Simulation summary

Calculations on the (110) surface of LiAlB8 [Pmn21] with r2SCAN yield a surface energy of 2.06 J/m².
With r2SCAN, we obtain for N₃₆W₂₅ [P321, trigonal] (no spin) a formation energy from the elements of -0.52 eV per atom.
With r2SCAN, we obtain for AgSn₃Sr [I4mm, tetragonal] a volume per atom of 28.1 Å^3/atom.
Calculations on AlCaNbO₆Pb [R3, rhombohedral] with r2SCAN yield a volume per atom of 11.6 Å^3/atom.
Calculations on Mg₅Pd₆Si(100) [Cmmm, orthorhombic] with r2SCAN yield a surface energy of 1.13 J/m².
With the Bethe-Salpeter equation (on r2SCAN's bands), we obtain for BaO₆SrTeZn [F4̄3m, cubic] (gap: HSE06) a BSE binding energy of the lowest singlet exciton of 0.215 eV and an E(first non-dark singlet) − E(S_1) of 215 meV.
Calculations on the (0001) surface of Sc2Hf8Sn2N9 [R-3m] with r2SCAN yield a surface energy of 0.34 J/m².
With r2SCAN, we obtain for Nb₉O₂₅P(100) [I4̄, tetragonal] a surface energy of 0.97 J/m².